We ran LAK on r²SCAN geometries on Mn-doped β-Ga<sub>2</sub>O<sub>3</sub> (C2/m, 8.33% of Ga sites substituted, 3.2×10²¹ cm⁻³) (neutral impurity under periodic boundary conditions, site surrounded by 6 O, site-symmetry group m (C<sub>s</sub>), cell held at the undoped r2SCAN lattice, without spin-orbit coupling) (remark: not checked against measurements; another form is close in energy, and other methods may prefer it) and found that its mean majority-channel Mn-d state energy in the valence band, E − E<sub>VBM</sub> is -0.31 eV, its bottom of the majority-spin Mn d level in the valence band (above the valence band edge) is -0.53 eV, its highest energy of the majority-spin Mn d-derived level in the valence band, above the VBM is 0.09 eV, its occupation of the majority-spin Mn d level in the valence band is 100 % and its share on Mn of the majority-spin Mn d level in the valence band is 34 %.